Calculated properties

rhombohedral SrRhF$_{6}$ (space group R$\bar{3}$m), (11$\bar{2}$0) surface, 7.2 Å film by HISS => computed band gap 3.70 eV
monoclinic In$_{7}$GaP$_{6}$As$_{2}$ (space group Pm), neutral In antisite on the P site (site 4 of 6), 32-atom cell by DFT (r2SCAN) => mean outward shift of the defect site's first shell of neighbours 0.166 Å, largest shift of a host atom 0.237 Å
rhombohedral Mn$_{3}$WO$_{6}$ (space group R3), neutral vacant O site (site 2 of 2), 40-atom cell by DFT-PBEsol => net spin moment of the cell 20 μB, largest spin moment on one atom 4.012 μB
monoclinic Ba$_{2}$Zn$_{3}$In$_{2}$ (space group C2/m), neutral vacant Zn site (6-fold site), 28-atom cell, from the pure elements by DFT (LDA) (remark: doubtful: it includes the strain energy of another functional's geometry) => formation energy 0.69 eV
Cs2K2HgSb2 (space group R-3m) by DFT (LDA) => hole mass (harmonic mean over directions) 1.159 m_e
tetragonal Na$_{2}$BeGeSe$_{4}$ (space group I$\bar{4}$), Ge-site Bi, 1 in 4 by DFT (r2SCAN) => lattice constant a 6.573 Å, lattice constant c 9.302 Å, mean distance from the doped site to its 4 nearest neighbours 2.716 Å, change in volume per atom 3.872 %
monoclinic TlNi$_{3}$O$_{6}$ (space group C2/m), (010) surface, 8.4 Å film by r²SCAN+rVV10 => electron affinity 5.44 eV
monoclinic MgSiPAs (space group Cc), (010) surface, 16.5 Å film by mTASK => ionization energy 5.51 eV
triclinic Y$_{6}$NiBr$_{10}$ (space group P$\bar{1}$), (010) surface, 8.1 Å film by DFT-PBEsol => electron affinity 3.44 eV
BaSr, film with its surfaces parallel to the (10$\bar{1}$0) planes, about 11 Å thick, with Ca for the outermost Ba by PBEsol+SOC => density of states within about 0.2 eV of the Fermi level 1.527 states/eV per atom
rhombohedral Ti$_{2}$RhC (space group R$\bar{3}$m), (11$\bar{2}$0) surface, 8.9 Å film by DFT (r2SCAN) => mean distance to the nearest neighbour 2.193 Å, distance between the film's outermost nuclei 7.512 Å, shortest distance between two atoms 2.043 Å
tetragonal Sr$_{2}$RhNi$_{3}$Sb$_{4}$ (space group P$\bar{4}$m2), neutral vacant Ni site (4-fold site), 30-atom cell, from the pure elements by BEEF-vdW (remark: doubtful: it includes the strain energy of another functional's geometry) => formation energy 0.40 eV
trigonal Ga$_{4}$PAs$_{3}$ (space group P3m1), neutral P antisite on the Ga site (site 6 of 8), 48-atom cell by r²SCAN+D3(BJ) => net spin moment of the cell 0.000 μB, largest spin moment on one atom 0.000 μB
rhombohedral Mg$_{5}$Zn (space group R32), (10$\bar{1}$0) surface, 9.2 Å film by PET-OMAD-S (machine-learned potential) => surface energy 0.72 J/m2
Ag$_{3}$Al$_{7}$, film with its surfaces parallel to the (110) planes, about 12 Å thick ({551} on the underlying cubic axes), with Sn for the outermost Al by hybrid DFT (HSE06) => work function 4.21 eV
tetragonal HfTiMoCu (space group P4mm) by DFT (r2SCAN) => lattice constant a 3.252 Å, lattice constant c 6.171 Å, density 9.816 g/cm³, mean distance to the nearest neighbour 2.739 Å, shortest distance between two atoms 2.693 Å